DFT results

- gas-phase intermediate on the protolysis route from IrF6 + HI to IrF5I + HF, quartet, whose only reacting bonds are the old Ir-F and the new H-F: ωB97M-V//ωB97X-D3(BJ) (remark: not checked against measurements; strong spin-orbit coupling is left out) enthalpy relative to the separated reactants at 298 K -80.6 kJ/mol
- intermediate of the gas-phase reaction Hf(CH3O)3Cp + Si(NH2)4 → Hf(CH3O)3(NH2) + Si(NH2)3(cyclo[CHCHCHCHCH]), singlet, with both the old and the new bonds; second reactant: a molecular model of an amino group; surface modeled: silicon nitride: PBE0-D3(BJ)//ωB97X-D3(BJ) (remark: not checked against measurements) enthalpy relative to the separated reactants at 298 K 59.4 kJ/mol
- reactant complex of the gas-phase ligand exchange Ti(N(CH3)2)4 + AlH3 → TiH(N(CH3)2)3 + AlH2(N(CH3)2), singlet: ωB97M-V//ωB97X-D3(BJ) (remark: not checked against measurements) enthalpy relative to the separated reactants at 298 K -134.8 kJ/mol
- exit-channel complex of the gas-phase TiBr4 + H → TiBr3 + HBr abstraction, doublet: PBE0-D3(BJ)//ωB97X-D3(BJ) (remark: not checked against measurements) enthalpy relative to the separated reactants at 298 K -93.7 kJ/mol
- post-reaction complex of the silylation TiF4 + SiHCl3 → Ti(SiCl3)F3 + HF in the gas phase, singlet: r²SCAN-D4//ωB97X-D3(BJ) (remark: not checked against measurements) enthalpy relative to the separated reactants at 298 K 157.7 kJ/mol
- pre-reaction complex of the gas-phase protolysis NbI5 + CH3OH → Nb(CH3O)I4 + HI, singlet: ωB97M-V//ωB97X-D3(BJ) (remark: not checked against measurements) enthalpy relative to the separated reactants at 298 K -69.5 kJ/mol
- an intermediate of the gas-phase ligand exchange HfF4 + AlI3 → HfF3I + AlFI2, singlet, with both the old and the new bonds, off the path: PBE0-D3(BJ)//ωB97X-D3(BJ) (remark: not checked against measurements) enthalpy relative to the separated reactants at 298 K -107.6 kJ/mol
- pre-reaction complex of the gas-phase protolysis WCl5 + CH3OH → W(CH3O)Cl4 + HCl, doublet: ωB97M-V//ωB97X-D3(BJ) (remark: not checked against measurements; strong spin-orbit coupling is left out) enthalpy relative to the separated reactants at 298 K -83.3 kJ/mol
- reactant-side complex along the gas-phase reaction path from MoOF4 + SiH3NHSiH3 to MoO(N(SiH3)2)F3 + HF, singlet; second reactant: a molecular model of an imide bridge; surface modeled: silicon nitride: PBE0-D3(BJ)//ωB97X-D3(BJ) (remark: not checked against measurements) enthalpy relative to the separated reactants at 298 K -57.8 kJ/mol
- pre-reaction complex of the gas-phase protolysis Ga(C2H5)3 + N2H4 → Ga(NH2NH)(C2H5)2 + C2H6, singlet: ωB97M-V//ωB97X-D3(BJ) (remark: not checked against measurements) enthalpy relative to the separated reactants at 298 K -78.9 kJ/mol
- reactant complex of the gas-phase oxygen transfer Ru(tmm)(CO)2 + N2O → RuO(tmm)(CO)2 + N2, singlet; tmm: trimethylenemethane: ωB97M-V//ωB97X-D3(BJ) (remark: not checked against measurements) enthalpy relative to the separated reactants at 298 K -69.5 kJ/mol
- intermediate of the gas-phase ligand exchange Sc(N(CH3)2)3 + AlH3 → ScH(N(CH3)2)2 + AlH2(N(CH3)2), singlet, with both the old and the new bonds: ωB97M-V//ωB97X-D3(BJ) (remark: not checked against measurements) enthalpy relative to the separated reactants at 298 K -215.3 kJ/mol
- the product complex of the gas-phase protolysis NiCp2 + CH3OH → Ni(CH3O)Cp + CpH, triplet: ωB97M-V//ωB97X-D3(BJ) (remark: not checked against measurements) enthalpy relative to the separated reactants at 298 K 56.7 kJ/mol
- the reactant complex of the gas-phase reaction HfCpCl3 + HOSiH2OSiH2OH → Hf(OSiH2OSiH2OH)Cl3 + CpH, singlet; path: direct proton transfer from the second OH; second reactant: a molecular model of a pair of neighbouring silanols; surface modeled: silica: ωB97M-V//ωB97X-D3(BJ) (remark: not checked against measurements) enthalpy relative to the separated reactants at 298 K -96.1 kJ/mol
- exit-channel complex of the gas-phase AlF3 + Al(CH3)2Cl → AlClF2 + Al(CH3)2F ligand exchange, singlet: r²SCAN-D4//ωB97X-D3(BJ) (remark: not checked against measurements) enthalpy relative to the separated reactants at 298 K -204.8 kJ/mol
- reactant complex of the gas-phase oxidative addition Rh(acac)(CO) + HI → RhH(acac)I(CO), singlet; acac: acetylacetonate: ωB97M-V//ωB97X-D3(BJ) (remark: not checked against measurements) enthalpy relative to the separated reactants at 298 K -88.5 kJ/mol